Computed values

formula  symmetry  system  functional  result  expt.
Ga₄I₇  R3̄m  on the lattice of Ga4Br7  DFT (LDA)  m_e* 0.20 m_e  -
SnSi₂  Fm3̄m  -  GFN1-xTB (tight binding)  volume per atom 21.8 Å^3/atom  -
wurtzite SiC  -  +1% biaxial strain in the (0001) plane  Tersoff (force field)  strain energy 3.751 meV atom⁻¹; mean in-plane stress σ_∥ (positive = tensile) 5.845 GPa  -
wurtzite InSb  -  -  WC  isotropic shear modulus μ (Hill approximation) 19.71 GPa; polycrystalline Young's modulus (Hill) 51.36 GPa; C11 71.84 GPa; C12 32.29 GPa; C13 24.71 GPa; C33 83.53 GPa  InSb (zincblende, F-43m): shear modulus = 24.2 GPa (isotropic polycrystal average), Young's modulus = 61.9 GPa (isotropic polycrystal average)